Simulation summary

Q: What does RPBE give for PbSi3C4 (Pmm2)?
A: The average electron effective mass is 0.31 mₑ.

Q: What does r2SCAN+D3(BJ) give for CO2 (carbon dioxide) (I-4m2)?
A: The average electron effective mass is 1.30 mₑ.